{"compound": "In₃GaSe₄", "space_group": "P3m1", "system": "-1.6% uniaxial strain along [11-20]", "method": "r²SCAN+D3(BJ)", "CBM effective mass [m_0]": 0.13}
{"compound": "Eu2AgAuAs2", "space_group": "P-6m2", "system": "+2% uniaxial strain along [1-100]", "method": "GGA-PBEsol", "average Poisson strain [%]": -0.733}
{"compound": "YZn₄In", "space_group": "Cmmm", "method": "PET-OMat-S (machine-learned potential)", "lowest q = 0 optical phonon frequency ν_opt (minus sign if imaginary) [cm^-1]": -28.06}
{"compound": "V2Pt3", "space_group": "I4/mmm", "method": "SCAN", "remark": "doubtful: it includes the strain energy of another functional's geometry", "formation energy per atom [eV per atom]": -0.76}
{"compound": "RuCuCo₂Al₄", "space_group": "I4/mmm", "method": "BLYP", "formation energy per atom [eV per atom]": -0.52}
{"compound": "SnGe4Si7", "space_group": "Cm", "system": "-3% biaxial strain in the (010) plane", "method": "r²SCAN", "total energy per atom referenced to zero strain [meV/atom]": 25.43, "average in-plane normal stress (+ tensile, − compressive) [GPa]": -6.224}
{"compound": "TaMo₈", "space_group": "I4/mmm", "system": "+1.5% biaxial strain in the (100) plane, other dimensions held", "method": "optPBE-vdW", "DOS near EF (about ±0.2 eV) [states/eV per atom]": 0.592, "total energy per atom referenced to zero strain [meV/atom]": 12.27, "average in-plane normal stress (+ tensile, − compressive) [GPa]": 8.208}
{"compound": "Co4Pd5PtNi2", "space_group": "P1", "system": "P1 order with 35% unlike pairs", "method": "HISS", "remark": "doubtful: the cells may be in different spin or electronic states, so their differences needn't come from the stated change", "net magnetization [μ_B/atom]": 1.05}